Computed values

Q: What does r2SCAN+rVV10 give for a vanadium adatom on iridium (111)?
A: The distance to the closest Ir atom at the transition state for the easiest surface hop is 2.22 Å, the elevation above the unadsorbed surface's outermost atom at the activated state of the easiest hop is 1.73 Å, the net Bader charge at the saddle point of the lowest-energy hopping path is 1.08 e and the abs(m_s) of the adatom from Hirshfeld partitioning, saddle point of the lowest-barrier hop is 0.90 Bohr magnetons.